DFT results

Ag2SnTe3 (Fdd2), Zn substituting for Ag (site 1 of 3), 1 in 8 | HSE06 | calculated largest gap near E_F: 0.514 eV | calculated gap between the highest occupied and lowest unoccupied levels: 0.000 eV; vs observed: undoped Ag2SnTe3 (phase not stated): band gap = 0.08 eV (electrical)